{"compound": "MgCl₂ (magnesium chloride)", "space_group": "P4₂/mnm", "system": "biaxially strained by +2% in the (001) plane", "method": "SCAN", "hole mass (harmonic mean over directions) [m_e]": 1.545, "energy relative to the unstrained cell [meV/atom]": 3.833, "mean in-plane stress, positive in tension [GPa]": 1.402}
{"compound": "lanthanum zirconate pyrochlore", "method": "PBEsol", "remark": "doubtful", "hole mass (harmonic mean over directions) [m_e]": 0.802}
{"compound": "AlIn₃O₆", "space_group": "R3", "system": "biaxially strained by -1.2% in the (0001) plane", "method": "PBE", "remark": "doubtful", "hole mass (harmonic mean over directions) [m_e]": 1.601}
{"compound": "AlGaSc₂O₆", "space_group": "P6̄m2", "method": "LDA", "hole mass (harmonic mean over directions) [m_e]": 1.105}
{"compound": "K3As5O9", "space_group": "P31m", "method": "PBEsol", "remark": "doubtful", "hole mass (harmonic mean over directions) [m_e]": 2.006}
{"compound": "CdZnSe₂", "space_group": "P3m1", "system": "biaxially strained by +3.6% in the (0001) plane", "method": "LDA+U", "hole mass (harmonic mean over directions) [m_e]": 0.229, "energy relative to the unstrained cell [meV/atom]": 18.87, "mean in-plane stress, positive in tension [GPa]": 3.370}
{"compound": "moissanite-6H (silicon carbide)", "system": "biaxially strained by -1.6% in the (0001) plane", "measured": "unstrained SiC (6H, P63mc): hole mass = 1 m_e", "method": "GFN1-xTB (tight binding)", "hole mass (harmonic mean over directions) [m_e]": 1.025, "energy relative to the unstrained cell [meV/atom]": 9.133, "mean in-plane stress, positive in tension [GPa]": -8.304}
{"compound": "AlMgSe₂I", "space_group": "P2/m", "method": "TPSS", "remark": "doubtful", "hole mass (harmonic mean over directions) [m_e]": 0.770}
{"compound": "ZnCdTe₂", "space_group": "P3m1", "method": "optB88-vdW", "hole mass (harmonic mean over directions) [m_e]": 0.189}
{"compound": "Al4AsSb3", "space_group": "Amm2", "method": "PBEsol+D3", "hole mass (harmonic mean over directions) [m_e]": 0.186}
{"compound": "zabuyelite (Li2CO3)", "space_group": "C2/c", "system": "-0.75% biaxial strain in the (100) plane", "method": "PBE", "remark": "doubtful", "hole mass (harmonic mean over directions) [m_e]": 5.392}
{"compound": "InPS₃", "space_group": "Immm", "method": "PBE", "hole mass (harmonic mean over directions) [m_e]": 0.948}
{"compound": "KTaO3", "space_group": "Pm-3m", "system": "-1.5% uniaxial strain along [111]", "method": "rVV10", "remark": "doubtful", "hole mass (harmonic mean over directions) [m_e]": 1.505}
{"compound": "SnPbO₂", "space_group": "P4mm", "system": "under uniaxial strain of +2% in the [001] direction, other dimensions fixed", "method": "GLLB-SC", "hole mass (harmonic mean over directions) [m_e]": 1.882}
{"compound": "Ga4Al2P3Sb3", "space_group": "P-4m2", "system": "-1.2% uniaxial strain along [110]", "method": "PW91", "remark": "doubtful: the gap is so narrow that the bands may be inverted", "hole mass (harmonic mean over directions) [m_e]": 0.091}
{"compound": "TlMoCs₂F₆", "space_group": "Fm3̄m", "method": "PW91", "remark": "doubtful", "hole mass (harmonic mean over directions) [m_e]": 8.697}
{"compound": "Zn₄HgSe₄Te", "space_group": "Imm2", "method": "PBEsol+D3", "hole mass (harmonic mean over directions) [m_e]": 0.171}
{"compound": "Li2TaNbO6", "space_group": "P4/m", "method": "PBE", "hole mass (harmonic mean over directions) [m_e]": 1.737}
{"compound": "vaterite calcium carbonate (Ama2 model)", "system": "biaxially strained by -1% in the (001) plane", "method": "PBE", "remark": "doubtful", "hole mass (harmonic mean over directions) [m_e]": 2.765}
{"compound": "Ga₃AlO₆", "space_group": "R3", "method": "PBEsol", "hole mass (harmonic mean over directions) [m_e]": 1.474}
{"compound": "Al₄P₃As", "space_group": "Amm2", "method": "PBE", "hole mass (harmonic mean over directions) [m_e]": 0.307, "shear modulus (Hill average) [GPa]": 45.12, "Young's modulus (Hill average) [GPa]": 113.6, "Poisson's ratio (Hill average)": 0.259, "Vickers hardness (empirical estimate) [GPa]": 6.813}
{"compound": "anatase titanium dioxide", "measured": "hole mass = 0.8 m_e (anatase, 298 K)", "method": "AM05", "hole mass (harmonic mean over directions) [m_e]": 1.428}
{"compound": "Ga4PNSb2", "space_group": "I-4", "method": "LDA", "remark": "doubtful", "hole mass (harmonic mean over directions) [m_e]": 0.959}
{"compound": "Hf3SSe5", "space_group": "R3", "system": "+1% biaxial strain in the (0001) plane", "method": "optB88-vdW", "hole mass (harmonic mean over directions) [m_e]": 0.606, "energy relative to the unstrained cell [meV/atom]": 2.207, "mean in-plane stress, positive in tension [GPa]": 1.378}
{"compound": "AlYIn₂N₄", "space_group": "Cm", "method": "PBE", "hole mass (harmonic mean over directions) [m_e]": 1.460, "shear modulus (Hill average) [GPa]": 50.42, "Young's modulus (Hill average) [GPa]": 133.7, "Poisson's ratio (Hill average)": 0.325, "longitudinal speed of sound in a polycrystal [km/s]": 5.947}
{"compound": "Mo₃WTe₈", "space_group": "P6̄m2", "method": "r²SCAN+rVV10", "remark": "doubtful", "hole mass (harmonic mean over directions) [m_e]": 1.467}
{"compound": "GeSi₅N₈", "space_group": "Pm", "system": "under uniaxial strain of +3% in the [010] direction, other dimensions fixed", "method": "GFN1-xTB (tight binding)", "hole mass (harmonic mean over directions) [m_e]": 1.800, "energy relative to the unstrained cell [meV/atom]": 11.11, "uniaxial stress, positive in tension [GPa]": 10.03}
{"compound": "Y2GaAlO6", "space_group": "P-6m2", "system": "on the lattice of Sc2GaAlO6", "method": "mBJ", "hole mass (harmonic mean over directions) [m_e]": 1.512}
{"compound": "Zn₂SnMgO₄", "space_group": "P4̄2m", "system": "-1.6% axial strain in the [001] direction", "method": "PBEsol", "remark": "doubtful", "hole mass (harmonic mean over directions) [m_e]": 1.566}
{"compound": "Hf₂SrBaO₆", "space_group": "P4/mmm", "system": "biaxially strained by +1% in the (100) plane", "method": "PBEsol", "remark": "doubtful", "hole mass (harmonic mean over directions) [m_e]": 1.204}
{"compound": "hexagonal boron nitride", "system": "+2.4% axial strain in the [112̄0] direction", "method": "rev-vdW-DF2", "remark": "doubtful", "hole mass (harmonic mean over directions) [m_e]": 1.012}
{"compound": "AlGa₃In₂P₆", "space_group": "Cm", "method": "PBEsol", "hole mass (harmonic mean over directions) [m_e]": 0.251}